{"formula": "GaNbSi", "sg": "No. 63", "xc": "r²SCAN", "elongation of the Wulff shape": 1.1, "Wulff shape flatness": 1, "Wulff area fraction of the main facet family [%]": 25, "Wulff-averaged surface energy [J/m²]": 1.811, "ΔEf (5 nm particle) [eV per atom]": -0.263, "sphericity Ψ of the equilibrium particle shape": 0.96}
{"formula": "WSr₃O₆", "sg": "No. 14", "xc": "r2SCANh", "average volume per atom [Å^3/atom]": 14.7}
{"formula": "AlMoHf₂", "sg": "No. 123", "xc": "r²SCAN", "bulk modulus B0 [GPa]": 136}
{"formula": "CoLa₄Si₅O₁₈", "sg": "No. 6", "xc": "r²SCAN", "bulk modulus B0 [GPa]": 56}